Calculated properties

When a (130)-oriented orthorhombic GeHf<sub>3</sub>N surface (space group Cmcm, No. 63) is calculated with r2SCAN (remark: on (130), nearest to Hf), the barrier to splitting adsorbed H2 in r2SCAN is 0.10 eV, the energy of H2's fragments side by side in r2SCAN is -1.10 eV and the transition-state energy for splitting H2 in r2SCAN is -0.26 eV. We ran r2SCAN on a (112)-oriented tetragonal AlGdSi surface (space group I4<sub>1</sub>md, No. 109) and found that its barrier to splitting adsorbed H2 in r2SCAN is 0.38 eV, its barrier to splitting gaseous H2 in r2SCAN is 0.14 eV, its energy of H2's fragments side by side in r2SCAN is -0.94 eV, its transition-state energy for splitting H2 in r2SCAN is 0.14 eV and its adsorption energy of whole H2 in r2SCAN is -0.24 eV.